Formula & Space group & System & Theory & Result \\
\hline
dolomite (CaMg(CO$_3$)$_2$) & - & - & DD-r²SCANH & bandgap difference (lowest direct − fundamental, DD-r2SCANH) 0.53 eV \\
TiIn2 & P6/mmm & - & optB86b-vdW & net magnetic moment μ 0.31 μB/atom \\
BeTe & P63mc & (11-20) surface & r²SCAN+rVV10 & γ$_{surf}$ 0.56 J m⁻² \\
SrCuO3 & Pm-3m & - & r²SCAN & ΔR between polarizations at 555 nm 0 points \\
tetragonal ZrGeO$_4$ & No. 141 & temperature: 300 & Boltzmann equation in r²SCAN & Tr(κ$_L$)/3 at 300 K from DFT (r2SCAN) and the Boltzmann transport equation 13.85 W/(m·K); lowest directional κ$_L$ at 300 K (r2SCAN) 13.0 W/(m·K); r2SCAN Boltzmann-transport lattice thermal conductivity anisotropy (highest/lowest direction) at 300 K 1.20; mean relative phonon linewidth at 300 K (BTE, r2SCAN) 1.38 %; relative coherence contribution to the lattice thermal conductivity at 300 K (BTE, r2SCAN) 3.68 % \\
trigonal Al$_2$TeO$_6$ & No. 162 & - & r²SCAN & net magnetic moment μ 0.00 μB/atom \\
tetragonal BeB$_2$S$_4$ & No. 84 & - & r²SCAN & computed band-gap energy 3.05 eV \\
rhombohedral W$_4$Re$_2$C$_5$ & No. 160 & - & r²SCAN & K$_0$ 404 GPa \\